Simulation summary

| Compound | Space group | System | Method | Remark | Result |
|---|---|---|---|---|---|
| LuAlSi | Cmcm | r2SCAN structure, axes a < c < b | r²SCAN + Boltzmann transport with a constant mean free path | this method missed its lab check; the mean Hall coefficient's sign depends on the scattering that is assumed; so anisotropic that a polycrystal's value can lie far from the mean | ordinary Hall coefficient for B ∥ a and ωcτ ≪ 1 at 295 K (RH < 0 for electrons) -0.044 ×10⁻¹⁰ m³/C; ordinary low-field Hall coefficient RH for B ∥ b at 295 K (negative for electrons) -0.489 ×10⁻¹⁰ m³/C; ordinary part of the weak-field Hall coefficient at 295 K for H//c (RH < 0 if electron-like) 5.26 ×10⁻¹⁰ m³/C; orientationally averaged weak-field ordinary Hall coefficient at 295 K 1.58 ×10⁻¹⁰ m³/C |
| low-density a-InGaZnO4 (ρ = 5.24 g/cm³) | - | O atom (bonded to 3 In; 3.54 Å from the defect) at an O vacancy holding one H (charge +1; as H on metal; the missing O was bonded to 1 In and 2 Zn; nearest metals Zn at 1.8 Å, In at 2.2 Å, Zn at 2.9 Å, Ga at 3.1 Å and Ga at 3.2 Å) | DFT (r2SCAN) | such values missed their lab check; a learned potential made the glass | ¹⁷O quadrupole coupling constant (C_Q) 4.84 MHz; quadrupolar asymmetry 0.60 |
| a free-standing (100) film of 6 cation layers cut from α-PbO2-type (Pbcn) TiO2 | - | indexed on a 4.5 × 5.5 × 4.9 Å cell, bare | r²SCAN+rVV10 | not checked against measurements | cation interlayer distance d_1,2, counted from the surface and averaged over the two sides of the slab 2.239 Å; cation interlayer distance d_2,3, counted from the surface and averaged over the two sides of the slab 2.256 Å; cation interlayer distance d_3,4, counted from the surface and averaged over the two sides of the slab 2.262 Å |
| the reaction RhCp(CO)2* → Rh(cyclo[CCHCHCHCH])(CO)2* + H* on Rh(111) precovered with 1.9 (Cp) per nm² | - | 1.57 nm² cell | harmonic transition-state theory on RPBE//rev-vdW-DF2 | may be too fast, as any rise to the separated fragments isn't counted | log10(k1/s⁻¹), forward step, T = 200 °C 2.7; log10(k1/s⁻¹), forward step, T = 300 °C 4.4; log10(k1/s⁻¹), forward step, T = 400 °C 5.6; log10 of the probability of reaction per impinging gas molecule at 300 °C, provided the layer does not block it -6.0 |
| 2×1-reconstructed Si0.5Ge0.5(100) surface, one F per dimer atom | - | etch step (*Ge)SiF3 → *GeF + SiF2(g) (SiF2 leaving; once the site has reacted with 2 F2), reactant-state bonds at one Si centre: r(Si–F) = 1.56/1.59/1.59 Å, r(Si–Ge) = 2.36 Å, cell area = 1.22 nm² | r²SCAN+rVV10 | one random arrangement of the alloy; other bonds change too | length of the newly formed Ge-F bond in the product 1.75 Å |
| interstitial-type H defect near the boundary of non-crystalline SiO2 on non-crystalline InGaZnO4 | - | amorphous SiO2 layer, 6.0 Å away from interface 2, bonded to 1 oxygen when the charge is +1 and to 1 silicon when it is -1 | hybrid DFT (HSE06) | one site in one model; shallow levels aren't counted; its depth differs with its charge | equilibrium charge state over the entire bandgap of amorphous InGaZnO4 1 e |
| amorphous Ga-Zn oxide (Ga:Zn = 1:5) | - | Ga atom (bonded to 4 O at 1.81 to 1.86 Å), defect-free, quenched sample 2 | r²SCAN with semicore states | such values missed their lab check; a learned potential made the glass | ⁷¹Ga quadrupole coupling constant (C_Q) -13.3 MHz |
| bilayer of α-In2Se3 (fourfold side up) on α-In2Se3 (fourfold side down) with its upper layer shifted 5/12 of the cell's long diagonal from AbBcA AbCcA stacking | - | sites lettered from the bottom, anions in capitals, AbBcA BcAaB is at 1/3 | r²SCAN+rVV10 | not checked against measurements | energy relative to AbBcA BcAaB stacking 11.54 meV per unit cell; vdW gap d_vdW (atomic plane to atomic plane) 3.097 Å |
| the reaction MoCl4* + BH2* → MoCl3* + BH2Cl* on Mo(110) | - | - | r²SCAN+rVV10//rev-vdW-DF2 | the same calculation in rev-vdW-DF2 missed its lab check; only an estimate, as no saddle converged; the top lies below the separated reactants or products | Ea relative to separately adsorbed reactants 1.19 eV |
| H at the Rh(111)/TiN(001) coincidence interface | - | most stable interstitial site, one solute atom per 1.00 nm², matched at 16:11 surface cells, rotated by 4.3°, TiN strained by 2.4% and -0.8% | DFT (r2SCAN) | not checked against measurements; an idealized interface, with no sites tried inside the TiN | segregation energy relative to an interstitial site in bulk Rh (negative = favorable segregation) -0.24 eV |
| the reaction Ti(NH3)I3* → TiI3* + NH3* on N/Ti-terminated TiN(100) | - | - | RPBE//rev-vdW-DF2 | this method puts whole depositions too far uphill | ΔE of reaction with adsorbates at infinite separation 0.10 eV |
| the gas-phase ion-pair formation e⁻ + InMe(OH) → InMe⁺ + OH⁻ + e⁻ | - | - | B2GP-PLYP-D3(BJ)//ωB97X-D3(BJ) | not checked against measurements | thermochemical reaction threshold ΔE(0 K) 8.00 eV |